HfF4(-111), reaction Hf* + 4 F* + 3 H2(g) → Hf vacancy + HfH3F(g) + 3 HF(g) at a top Hf atom (originally bonded to 6 F), lateral cell area of 1.78 nm² by HSE06-D3(BJ)//r2SCAN+rVV10 (remark: r2SCAN+rVV10 missed its lab check on which materials etch) => overall reaction energy per atom removed 9.18 eV
bulk LaCl3 [P63/m], etch reaction LaCl3(s) + CH3SH(g) → LaCl2(SCH3)(g) + HCl(g) by HSE06-D3(BJ)//r2SCAN+rVV10 (remark: only r2SCAN+rVV10 has a lab check's verdict) => overall reaction energy per atom removed 4.50 eV
fluorinated (111) surface of cubic bixbyite In2O3, 3.4 F atoms/nm², reaction In* + 3 F* + 2 N2H4(g) → In vacancy + InF3(N2H4)2(g) at a top In atom (originally bonded to 3 O and 3 F), lateral cell area of 1.78 nm² by r2SCAN+rVV10 (remark: not checked against measurements) => overall reaction energy per atom removed 3.70 eV
bulk Y2O3 [Ia-3], etch reaction 1/2 Y2O3(s) + 3 HCl(g) + 2 N2H4(g) → YCl3(N2H4)2(g) + 1.5 H2O(g) by HSE06-D3(BJ)//r2SCAN+rVV10 (remark: only r2SCAN+rVV10 has a lab check's verdict) => overall reaction energy per atom removed -1.62 eV
5-fold site on the GaF3(01-12) surface, reaction Ga* + 3 F* + en(g) → Ga vacancy + GaF3(en)(g) (en = ethylenediamine) at a top Ga atom (originally bonded to 5 F), lateral cell area of 2.01 nm² by ωB97M-V//r2SCAN+rVV10 (remark: not checked against measurements) => overall reaction energy per atom removed 2.49 eV
amorphous ZrF4 (a-ZrF4), reaction Zr* + 4 F* + HI(g) → Zr vacancy + ZrF3I(g) + HF(g) at a top Zr atom (originally bonded to 6 F), lateral cell area of 1.39 nm² by r2SCAN+rVV10 (remark: this method missed its lab check on which materials etch; one site of one small amorphous model) => overall reaction energy per atom removed 3.28 eV
(11-20) surface of α-AlF3, reaction Al* + 3 F* + SiBr4(g) → Al vacancy + AlF2Br(g) + SiFBr3(g) at a top Al atom (originally bonded to 5 F), lateral cell area of 1.39 nm² by ωB97M-V//r2SCAN+rVV10 (remark: r2SCAN+rVV10 missed its lab check on which materials etch) => overall reaction energy per atom removed 3.73 eV
bulk ScF3 [Pm-3m], etch reaction ScF3(s) + Hacnac(g) → ScF2(acnac)(g) + HF(g) (acnac = 4-iminopent-2-en-2-olate) by HSE06-D3(BJ)//r2SCAN+rVV10 (remark: only r2SCAN+rVV10 has a lab check's verdict) => overall reaction energy per atom removed 3.05 eV